compound, symmetry, system, theory, remark, result
CCCCC* formation from the C5* ring on Rh(111), -, ring-C5: a ring of bare carbon atoms, r2SCAN+rVV10//rev-vdW-DF2, not checked against measurements; the slab's lower magnetic state isn't used, reaction energy at infinite separation of the adsorbed species -1.76 eV
gaseous GaH3(SMe2)⁻, -, "doublet, in loosely held pieces, anion of: (dimethyl sulfide)trihydridogallium", ωB97X-D3(BJ), the ion is at best metastable, zero-point energy 2.569 eV
polar orthorhombic (Pca21) Hf0.5Zr0.5O2 with La on 6.25% of the cation sites and compensating vacancies on 1.56% of the O sites, -, "clamped to the polar phase's (111) plane at 0% biaxial strain, in its own lowest orientation, one quasi-random Hf15Zr15La2O63 cell", r2SCAN+rVV10, -, average Bader charge per La atom 2.14 e; average Bader charge per Hf atom 2.73 e; average Bader charge per Zr atom 2.68 e; average Bader charge per O atom -1.36 e
the gas-phase ligand exchange TiBr4 + BH3 → TiHBr3 + BH2Br, -, -, r2SCAN-D4//ωB97X-D3(BJ), not checked against measurements, enthalpy change of the reaction at 298 K 95.4 kJ mol⁻¹
"Si(111), with one CH3 on each top Si atom", -, "band of the rock of CH3 bonded to Si (18 modes per cell), 1.2 nm² cell", PBEsol, -, intensity-weighted ⟨ν̃_harm⟩ 725 1/cm
amorphous Ga2O3, -, "Ga atom (neighbours O at 1.82, 1.86, 1.86 and 1.87 Å; nearest metal Ga at 3.11 Å; 4.95 Å from the defect) at an O vacancy holding one H (charge 0; as H on metal; the missing O was bonded to 3 Ga; nearest metals Ga at 1.1 Å, Ga at 1.8 Å, Ga at 3.0 Å, Ga at 3.5 Å and Ga at 3.7 Å)", r²SCAN, a learned potential made the glass; this form is never the stable one in HSE06, s-orbital spin population in the atom's PAW sphere 0.001 electrons; spin-up minus spin-down p occupancy of the atom's PAW sphere 0.001 electrons; d-orbital spin population in the atom's PAW sphere 0.000 electrons
HOCl oxidation of the Si–H bond of the Si model cluster SiH(SiH3)2–H in water, -, "one-step oxidation, [etchant] = 1 M, 3 extra explicit H2O", DLPNO-CCSD(T)/CBS//B3LYP-D4 plus ωB97M-V/SMD solvation, "this method missed its lab check; the change with temperature is unreliable; B3LYP-D4 and ωB97M-V disagree, so the saddle may be misplaced", log10 of the reaction rate per bond in 1/s from the Eyring equation at 80 °C with 1 M etchant -8.0
the aqueous cleavage of the Si-O bond of Si(OSiH3)(OH)2-OSiH3 (a cluster model of SiO2) by HF2⁻, -, "3 further explicit waters, etchant at 1 mol/L, associative path", PBE0-D3(BJ)/SMD//B3LYP-D4, this method missed its lab check; the change with temperature is unreliable, log10 of the reaction rate per bond in 1/s from the Eyring equation at 80 °C with 1 M etchant 3.4
amorphous Ta2O5 with 4.7×10¹⁴ OH/cm², -, "reaction O-H* + Ru(tmm)(CO)3 → O-Ru(CO)3(tmm·H)* (Ru(tmm)(CO)3 = tricarbonyl(trimethylenemethane)ruthenium) at a full inhibitor layer of aniline (bound by aniline + OH* → C6H6N* + H2O; 3.9 per nm²), less one molecule per cell,, 1.27 nm² supercell", rev-vdW-DF2//r2SCAN+rVV10, not checked against measurements; one patch of a glass that a learned potential made; the slab has a lower form, "transition-state energy relative to the separated reactants 0.69 eV; activation energy E_a referenced to the adsorbed state 1.20 eV; ΔE‡ shift of the TS level by the inhibitor (inhibited − uninhibited, best site on each) 0.36 eV; ΔE_rxn (separated reactants → adsorbed products) -0.32 eV"
"Pca2₁ Hf0.5Zr0.5O2 with 18.8% Bi on cation sites, compensated by vacancies on 4.69% of O sites", -, "mechanically free, single Hf13Zr13Bi6O61 SQS, monodomain, long axis as 1, polarization as 3, sign of P taken from the fluorite reference", LDA, "not checked against measurements; the polar phase is strongly distorted; uncertain, as one strain is very soft", d33 0.5 pm/V; d31 0.4 pm/V; d32 -4.5 pm/V; d15 -0.9 pm/V; d24 9.8 pm/V
C (carbon), Fd-3m, "substitutional N, charge-state-specific ground-state geometry", HSE06, -, "lowest eigenvalue of the elastic dipole tensor in charge state -1, with the Fermi level at the VBM (positive for lattice expansion) -4.5 eV; middle eigenvalue of the elastic dipole tensor, charge state -1, E_F at the valence band maximum (positive for lattice expansion) -4.5 eV; largest eigenvalue of the defect force-dipole tensor at charge -1, with the Fermi level at the valence band edge (positive when the defect expands the lattice) 29.7 eV"
amorphous SiO2 with 4.1×10¹⁴ OH/cm², -, "reaction O-[C6H15Si]* + HfCl4 → O-HfCl3* + [C6H15Si]Cl at a full inhibitor layer of butyl(dimethylamino)dimethylsilane (bound by SiMe2(nBu)(NMe2) + H* → SiC6H15* + C2H7N; 2.1 per nm²), 1.45 nm² supercell", r2SCAN+rVV10, one patch of a glass that a learned potential made; the slab has a lower form, atoms-in-molecules (AIM) charge of the reacting O atom at the transition state -1.58 e; atoms-in-molecules (AIM) charge of the reacting Si atom at the transition state 2.84 e; atoms-in-molecules (AIM) charge of the reacting Hf atom at the transition state 2.54 e; atoms-in-molecules (AIM) charge of the reacting Cl atom at the transition state -0.68 e
amorphous InGaZnO_x (In/Ga/Zn molar ratio 1/3/6), -, "Zn atom (bonded to 5 O; 3.78 Å from the defect) at an O vacancy holding two H (charge +2; as one H on metal and a hydroxyl; the missing O was bonded to 1 In, 1 Ga and 2 Zn; nearest metals Ga at 1.9 Å, Zn at 2.0 Å, Zn at 2.2 Å, In at 3.1 Å and Ga at 3.5 Å)", LAK on r2SCAN geometries, such values missed their lab check; a learned potential made the glass, ⁶⁷Zn C_Q 9.4 MHz
Ta2C, P-3m1, interstitial Mo, optB86b-vdW on r2SCAN geometries, not checked against measurements, heat of solution of Mo from bulk molybdenum 7.20 eV
"Mo(110) surface reaction step MoF5(s) + SiH3(s) → MoF4(s) + SiH3F(s), with (s) denoting an adsorbed surface species", -, -, optB88-vdW//rev-vdW-DF2, this method puts whole depositions too far uphill, reaction energy at infinite separation of the adsorbed species -0.77 eV
hydroxylated monoclinic ZrO2(-111) with 4.5 bridging OH nm⁻², -, "reaction O-H* + MoO2Cl2 → O-MoO2Cl* + HCl at a full inhibitor layer of ethanol (bound by EtOH + OH* → C2H5O* + H2O; 4.5 per nm²), less one molecule per cell,, 1.33 nm² supercell", r2SCAN+rVV10, not checked against measurements; a higher saddle may lie on the way; an unconfirmed saddle, "transition-state energy relative to the separated reactants -1.92 eV; activation energy E_a referenced to the adsorbed state 0.29 eV; ΔE‡ shift of the TS level by the inhibitor (inhibited − uninhibited, best site on each) 0.25 eV"
an isolated pair of neutral Ge and Sb atoms, -, "lowest electronic state found, relative to the separate atoms", scalar-relativistic r2SCAN, not checked against measurements, interaction energy at a separation of 1.3 Å 46.04 eV; interaction energy at a separation of 1.4 Å 29.46 eV; interaction energy at a separation of 1.5 Å 18.43 eV; interaction energy at a separation of 1.6 Å 10.97 eV; interaction energy at a separation of 1.8 Å 2.535 eV; interaction energy at a separation of 2 Å -1.091 eV
second intermediate in the aqueous cleavage of the Si-O bond of Si(OH)2-O in the ring Si(OH)2O(Si(OH)2O)3 (a cluster model of SiO2) by HF, -, "3 further explicit waters, etchant at 1 mol/L, associative path; at this point: adduct", B3LYP-D4/C-PCM, -, d(Si–O) for the bond to the leaving group 1.730 Å; new-bond length d(Si–F) 1.750 Å; angle between the newly bound group and the leaving group at the reaction center 175 °
gas-phase proton-transfer reaction IrF6 + HCl → IrClF5 + HF, -, -, PW6B95-D3(BJ) on a saddle from the learned potential OrbMol-v2, not checked against measurements; DFT didn't confirm this saddle; strong spin-orbit coupling is left out, "transition-state electronic energy relative to the separated reactants (quartet path, step 1 of 2) 20.4 kJ/mol"
Zn/Zr co-substituted wurtzite AlN with cation-site fractions of 16.7% Zn and 16.7% Zr, -, "(0001) layer biaxially strained by +3%, one quasi-random Al32Zn8Zr8N48 structure, one polar domain", r2SCAN+rVV10, not checked against measurements, "piezoelectric coefficient e33 2.92 C m⁻²; piezoelectric coefficient e31 -0.47 C m⁻²; piezoelectric coefficient e15 -0.12 C m⁻²; effective piezoelectric stress coefficient e31,f of a clamped film -2.12 C m⁻²"
corundum (aluminium oxide), -, "Ge substitutional on Al, charge -2, spin 1/2, about C3 symmetry, nucleus: O with 3 Al at 1.80 to 1.88 Å and 1 Ge at 2.05 Å, 2.05 Å from the atom with the most spin, mean of 3 alike", r2SCAN on HSE06 geometries, this charge is never the stable one, e²qQ/h for ¹⁷O -2.30 MHz; spin-up minus spin-down electron count in the atom's Voronoi cell 0.022 electrons
reaction [Si(OH)4] + C6H6O2 ⇌ [Si(C6H5O2)(OH)3] + H2O in aqueous solution, -, "ligand, in any protonation state: catecholate", ωB97M-V/SMD//B3LYP-D4 with 12 explicit outer waters plus a DLPNO-CCSD(T) correction found without them, "not checked against measurements, and ωB97M-V/SMD's mean absolute error on binding constants is 1.8 log units", logarithmic equilibrium constant log K at 25 °C -3.4
"SiH2Cl2 on p(2×1)-O/W(110), 0.5 ML O in threefold hollows", -, "non-dissociative adsorption, θ = 0.88 nm⁻²", r2SCAN+rVV10, "not checked against measurements; at best metastable, as a reacted form is lower in r2SCAN+rVV10", E_ads (negative for stable adsorption) -0.52 eV
amorphous InGaZnO4 of low density (5.24 g/cm³), -, "O atom (bonded to 2 Ga and 1 Zn; 2.74 Å from the defect) at interstitial H (charge -1; as H on metal; nearest metals Zn at 1.7 Å, Zn at 1.8 Å, Zn at 2.9 Å, In at 3.0 Å and Ga at 3.6 Å)", r²SCAN, such values missed their lab check; a learned potential made the glass; usually not the lowest form at this charge; includes a lasting rearrangement of the glass, ¹⁷O quadrupolar coupling constant C_Q 5.77 MHz; quadrupolar asymmetry parameter η_Q 0.75